1. rhombohedral Sc$_{4}$Rh$_{2}$Zn in #166: r2SCAN V/N 19 Å^3/atom
2. monoclinic Sr$_{2}$FeIrO$_{6}$ in #14: r2SCAN+U V/N 12 Å^3/atom
3. T′-samarium copper oxide in #139: r2SCAN+U V/N 13 Å^3/atom
4. monoclinic Cs$_{2}$CePaSe$_{4}$ in #10: r2SCAN+rVV10 V/N 34 Å^3/atom
5. monoclinic Cs$_{3}$PrSm$_{2}$Se$_{6}$ in #12: r2SCAN+rVV10 V/N 34 Å^3/atom
6. Na3Ga(HPO4)(PO4)(OH) in C2/m: r2SCAN V/N 11 Å^3/atom
7. rhombohedral V$_{12}$Cr in #166: r2SCAN V/N 14 Å^3/atom
8. CsRbZnSn in P21/m: r2SCAN V/N 42 Å^3/atom
9. tetragonal Y$_{2}$Ni$_{4}$IrGe$_{3}$ in #115: r2SCAN V/N 16 Å^3/atom
10. cubic La$_{12}$Rh$_{6}$In in #204: r2SCAN V/N 29 Å^3/atom
11. Rb2BaOs2O7 in I4/mmm: r2SCAN V/N 15 Å^3/atom
12. Na2Cu2TiTe4 in C2/m: r2SCAN+rVV10 V/N 24 Å^3/atom